When cubic U3WN8 [Pm-3m, No. 221] is calculated with r2SCAN (remark: doubtful: the cell and its end members may not have kept one structure), the energy of mixing from UN2 and WN2 in the Fm-3m structure is 65.98 meV/atom.